Calculated properties

Tersoff (force field) predicts that trigonal GeSi5 [#156] (P = 1 GPa) has a lowest optical phonon at the zone centre (negative if imaginary) of 63.85 cm⁻¹.
PET-MAD-S 1.6+D3(BJ) (machine-learned potential) gives Sn3N4 [P31c] a lowest optical phonon at the zone centre (negative if imaginary) of 65.51 cm⁻¹.
PET-MAD-S 1.6+D3(BJ) (machine-learned potential) predicts that trigonal AuCuBrI [#156] has a lowest optical phonon at the zone centre (negative if imaginary) of -72.06 cm⁻¹.
r2SCAN gives TaWN2 [Pmm2] a lowest optical phonon at the zone centre (negative if imaginary) of 142.3 cm⁻¹.